compound; symmetry; system; functional; remark; ionization energy [eV]
vacancy-ordered double perovskite Rb2PdCl6; Fm-3m; (111) surface, 22.8 Å film; DFT-PBEsol; -; 6.66
ordered GeS₀.₂Te₀.₈ (010); #8; slab thickness = 6.2 Å; DFT-PBE; -; 4.97
ordered PbS₀.₅Se₀.₅ (010); #12; slab thickness = 4.2 Å; DFT-PBEsol; -; 4.67
BeZnO₂ (110); #122; slab thickness = 7.6 Å; DFT-PBE; -; 6.24
zircon-type BiVO₄ (110); -; slab thickness = 7.8 Å; DFT-PBE; -; 7.48
ordered Ag₂Se₀.₅Te₀.₅ (010); #7; slab thickness = 4.3 Å; PBEsol+D3(BJ); -; 5.10
InGaSSe; #160; 2D sheet, N = 2 layers; PBE+D3(BJ); doubtful; 5.30
In₂GaAs₃ (11-20); #156; slab thickness = 8.6 Å; DFT-HSE06; -; 5.35